First-principles data

InAl3P4 (space group P-4m2), Hg substituting for Al (site 1 of 2), 1 in 12 by GGA-PBEsol -> substitution energy 2.15 eV
Zn7S3Se4 (space group R3m), Cl substituting for Se (site 2 of 4), 1 in 12 by HSE06 hybrid DFT (remark: doubtful: it includes the strain energy of another functional's geometry) -> substitution energy 1.78 eV
RbCuC2 (space group #131), substitutional barium on the rubidium site, 1 of 8 replaced by N12 (remark: doubtful: it includes the strain energy of another functional's geometry) -> substitution energy -0.37 eV
L21 MnCo2Si, substitutional chromium on the cobalt site, 1 of 16 replaced by r2SCAN meta-GGA (remark: doubtful) -> substitution energy 0.45 eV
stannite-type CZTSe, substitutional gallium on the copper site, 1 of 10 replaced by HSE06 hybrid DFT (remark: doubtful) -> substitution energy 1.19 eV
Cu2HgSnS4 (space group #121), substitutional magnesium on the copper site, 1 of 8 replaced by HSE06 hybrid DFT (remark: doubtful: it includes the strain energy of another functional's geometry) -> substitution energy -1.01 eV
BaI2O6 (space group C2/c), La substituting for Ba, 1 in 4 by GGA-PBEsol -> substitution energy -0.17 eV
Mg6ZrO8 (space group #225), substitutional sulfur on the oxygen site (5-fold site), 1 of 32 replaced by r2SCAN meta-GGA -> substitution energy 3.77 eV
PtPb2 (space group #140), substitutional bismuth on the lead site, 1 of 16 replaced by r2SCAN+rVV10 -> substitution energy 0.06 eV
NbRh (space group #51), substitutional gold on the rhodium site (site 1 of 2), 1 of 12 replaced by HSE06 hybrid DFT -> substitution energy 0.95 eV
orthorhombic vanadium pentoxide (space group #59), substitutional lithium on the vanadium site, 1 of 8 replaced by HSE06 hybrid DFT -> substitution energy 6.29 eV
Nb2GaC MAX phase (space group P63/mmc), Mo substituting for Nb, 1 in 16 by SevenNet-l3i5 (machine-learned potential) -> substitution energy 0.74 eV
B2 PdAl (space group #221), substitutional germanium on the palladium site, 1 of 16 replaced by HSE06 hybrid DFT (remark: doubtful) -> substitution energy 2.66 eV
Hg2Zn3S4Se (space group #8), substitutional phosphorus on the sulfur site (site 3 of 4), 1 of 20 replaced by r2SCAN+D3(BJ)-ATM+SOC (remark: doubtful: it includes the strain energy of another functional's geometry) -> substitution energy 2.03 eV
Cd4HgSeTe4 (space group #8), substitutional gallium on the cadmium site (site 4 of 4), 1 of 12 replaced by MACE-MPA-0 (machine-learned potential) -> substitution energy 0.61 eV
TiNi2Te3 (space group P21/m), Zr substituting for Ti, 1 in 4 by HSE06 hybrid DFT (remark: doubtful: it includes the strain energy of another functional's geometry) -> substitution energy -0.46 eV
Sn2TiO4 (space group #135), substitutional palladium on the tin site, 1 of 8 replaced by BLYP (remark: doubtful: it includes the strain energy of another functional's geometry) -> substitution energy 2.68 eV
C15 NbCo2, substitutional lanthanum on the niobium site, 1 of 8 replaced by r2SCAN meta-GGA -> substitution energy 1.59 eV
PtCuAl6 (space group #47), substitutional cadmium on the aluminum site (site 1 of 3), 1 of 24 replaced by optB88-vdW (remark: doubtful: it includes the strain energy of another functional's geometry) -> substitution energy 0.82 eV
nickel orthosilicate spinel, substitutional scandium on the nickel site, 1 of 16 replaced by BEEF-vdW (remark: doubtful: it includes the strain energy of another functional's geometry) -> substitution energy -5.92 eV
Mn2FeAl3 (space group P4/mmm), Pb substituting for Al (13-fold site), 1 in 12 by TM (remark: doubtful: it includes the strain energy of another functional's geometry) -> substitution energy 2.83 eV
Hf4ZnN3 (space group #194), substitutional magnesium on the zinc site, 1 of 6 replaced by r2SCAN meta-GGA -> substitution energy 0.62 eV
LaYAgCu (space group P4mm), Zn substituting for Cu, 1 in 8 by GGA-PBEsol -> substitution energy -0.35 eV
ZnTa2N4 (space group #141), substitutional copper on the zinc site, 1 of 4 replaced by OFR2 (remark: doubtful: it includes the strain energy of another functional's geometry) -> substitution energy 2.03 eV